Q: What does r²SCAN+D3(BJ) give for an arsenic-on-selenium substitution (As_Se) (next to 3 W) in TaW3S4Se4 (space group Pmm2) (site fraction 1/8)?
A: The substitution energy is 1.65 eV.